SrCu₂ [Fd3̄m, #227], fixed SrPt₂ cell
functional: HSE06
theoretical bandgap: 0.0 eV

TiAsPS₆ [R3, #146]
functional: r2SCAN+D3(BJ)-ATM
theoretical bandgap: 1.4 eV

Al₃PAsSb [P3m1, #156]
functional: PBE0
theoretical bandgap: 1.6 eV

Sr₂ZnGe₃ [Cm, #8]
functional: mBEEF
theoretical bandgap: 0.0 eV

Ca4GeAs [P4/mmm]
functional: HSE06
theoretical bandgap: 0.0 eV

PtS₂O₈ [C2/m, #12]
functional: SCAN+rVV10
remark: doubtful: it relaxed to a cell whose proportions differ from the given one's by over 8%
theoretical bandgap: 2.3 eV

ordered SnS₁.₇₅Se₀.₂₅ [R3m, #160], pressurized to 1.5 GPa
functional: HSE06
theoretical bandgap: 1.8 eV

Zr₂V₂C₃Si [Imm2, #44]
functional: r²SCAN
theoretical bandgap: 0.0 eV

TaFePtPd [I4̄m2, #119], +2% equibiaxial strain in (001)
functional: HSE06
theoretical bandgap: 0.0 eV

Li6BiSb [Pmmn], 2 + 2 superlattice
functional: MVS
theoretical bandgap: 1.6 eV

ordered GeS₀.₈Te₀.₂ [C2/m, #12]
functional: PBEsol
theoretical bandgap: 0.0 eV

Be₄ZnCdSe₆ [P1, #1]
functional: LDA
theoretical bandgap: 2.4 eV

Zr₃MoRu₂ [P4/mmm, #123]
functional: HSE06
theoretical bandgap: 0.0 eV

CdNiSnSe₄ [I4̄, #82]
functional: LDA
remark: not the ground state
theoretical bandgap: 0.0 eV

Pb₃Sn₂SeTe₄ [I4mm, #107], uniaxial strain ε = +1.2% along [100]
functional: PBEsol
theoretical bandgap: 0.0 eV

HfSnGe₂O₈ [Cmmm, #65]
functional: AM05
theoretical bandgap: 1.7 eV